1. pair of neutral W and Pt atoms in vacuum, b = 0 trajectory on the lowest electronic state found, as a function of relative translational energy: scalar-relativistic LDA (remark: not checked against measurements) minimum approach distance at an energy of 300 eV 0.995 Å, minimum approach distance at an energy of 1000 eV 0.768 Å, minimum approach distance at an energy of 3000 eV 0.583 Å
2. pair of neutral La and Lu atoms in vacuum, b = 0 trajectory on the lowest electronic state found, as a function of relative translational energy: scalar-relativistic CCSD(T) (remark: not checked against measurements) minimum approach distance at an energy of 1 eV 2.166 Å, minimum approach distance at an energy of 3 eV 2.039 Å, minimum approach distance at an energy of 10 eV 1.820 Å, minimum approach distance at an energy of 30 eV 1.554 Å, minimum approach distance at an energy of 100 eV 1.257 Å, minimum approach distance at an energy of 300 eV 0.998 Å
3. pair of neutral Cu and Lu atoms in vacuum, b = 0 trajectory on the lowest electronic state found, as a function of relative translational energy: scalar-relativistic Hartree-Fock (remark: not checked against measurements) minimum approach distance at an energy of 3000 eV 0.4693 Å
4. pair of neutral Fe and Sn atoms in vacuum, b = 0 trajectory on the lowest electronic state found, as a function of relative translational energy: scalar-relativistic CCSD(T) (remark: not checked against measurements; less sure, as one determinant describes the pair poorly) minimum approach distance at an energy of 1 eV 1.954 Å, minimum approach distance at an energy of 3 eV 1.836 Å, minimum approach distance at an energy of 10 eV 1.628 Å, minimum approach distance at an energy of 30 eV 1.384 Å, minimum approach distance at an energy of 100 eV 1.108 Å, minimum approach distance at an energy of 300 eV 0.853 Å
5. pair of neutral Y and In atoms in vacuum, b = 0 trajectory on the lowest electronic state found, as a function of relative translational energy: scalar-relativistic PBE0 (remark: not checked against measurements) minimum approach distance at an energy of 1 eV 2.265 Å, minimum approach distance at an energy of 3 eV 2.096 Å, minimum approach distance at an energy of 10 eV 1.814 Å, minimum approach distance at an energy of 30 eV 1.520 Å, minimum approach distance at an energy of 100 eV 1.198 Å, minimum approach distance at an energy of 300 eV 0.934 Å
6. pair of neutral B and Nb atoms in vacuum, b = 0 trajectory on the lowest electronic state found, as a function of relative translational energy: scalar-relativistic ωB97M-V (remark: not checked against measurements) minimum approach distance at an energy of 1000 eV 0.3775 Å, minimum approach distance at an energy of 3000 eV 0.2332 Å
7. pair of neutral Sr and Rh atoms in vacuum, b = 0 trajectory on the lowest electronic state found, as a function of relative translational energy: scalar-relativistic CCSD(T) (remark: not checked against measurements; less sure, as one determinant describes the pair poorly) minimum approach distance at an energy of 1 eV 1.798 Å, minimum approach distance at an energy of 3 eV 1.711 Å
8. an isolated pair of neutral Rh and La atoms, lowest electronic state found, head-on collision, by centre-of-mass energy: scalar-relativistic Hartree-Fock (remark: not checked against measurements) minimum approach distance at an energy of 1000 eV 0.721 Å, minimum approach distance at an energy of 3000 eV 0.523 Å
9. pair of neutral Be and Nb atoms in vacuum, b = 0 trajectory on the lowest electronic state found, as a function of relative translational energy: scalar-relativistic r²SCAN (remark: not checked against measurements) minimum approach distance at an energy of 1000 eV 0.3512 Å, minimum approach distance at an energy of 3000 eV 0.2084 Å
10. an isolated pair of neutral Nb and W atoms, lowest electronic state found, head-on collision, by centre-of-mass energy: scalar-relativistic MP2 (remark: not checked against measurements; lacks spin-orbit coupling, which matters here) minimum approach distance at an energy of 100 eV 1.140 Å
11. pair of neutral S and Sr atoms in vacuum, b = 0 trajectory on the lowest electronic state found, as a function of relative translational energy: scalar-relativistic PBE0 (remark: not checked against measurements) minimum approach distance at an energy of 1 eV 1.852 Å, minimum approach distance at an energy of 3 eV 1.775 Å, minimum approach distance at an energy of 10 eV 1.601 Å, minimum approach distance at an energy of 30 eV 1.341 Å, minimum approach distance at an energy of 100 eV 1.050 Å, minimum approach distance at an energy of 300 eV 0.780 Å
12. pair of neutral Ar and Cd atoms in vacuum, b = 0 trajectory on the lowest electronic state found, as a function of relative translational energy: scalar-relativistic LDA (remark: not checked against measurements) minimum approach distance at an energy of 1000 eV 0.582 Å, minimum approach distance at an energy of 3000 eV 0.3942 Å
13. pair of neutral Se and Pd atoms in vacuum, b = 0 trajectory on the lowest electronic state found, as a function of relative translational energy: scalar-relativistic MP2 (remark: not checked against measurements) minimum approach distance at an energy of 1000 eV 0.640 Å, minimum approach distance at an energy of 3000 eV 0.4609 Å
14. an isolated pair of neutral S and Ta atoms, lowest electronic state found, head-on collision, by centre-of-mass energy: scalar-relativistic ωB97M-V (remark: not checked against measurements) minimum approach distance at an energy of 1000 eV 0.577 Å, minimum approach distance at an energy of 3000 eV 0.4083 Å
15. pair of neutral Ga and Se atoms in vacuum, b = 0 trajectory on the lowest electronic state found, as a function of relative translational energy: scalar-relativistic Hartree-Fock (remark: not checked against measurements) minimum approach distance at an energy of 1 eV 1.776 Å, minimum approach distance at an energy of 3 eV 1.685 Å, minimum approach distance at an energy of 10 eV 1.511 Å, minimum approach distance at an energy of 30 eV 1.290 Å, minimum approach distance at an energy of 100 eV 1.021 Å, minimum approach distance at an energy of 300 eV 0.804 Å
16. pair of neutral P and Lu atoms in vacuum, b = 0 trajectory on the lowest electronic state found, as a function of relative translational energy: scalar-relativistic r²SCAN (remark: not checked against measurements) minimum approach distance at an energy of 1 eV 1.788 Å, minimum approach distance at an energy of 3 eV 1.709 Å, minimum approach distance at an energy of 10 eV 1.537 Å, minimum approach distance at an energy of 30 eV 1.304 Å, minimum approach distance at an energy of 100 eV 1.037 Å, minimum approach distance at an energy of 300 eV 0.797 Å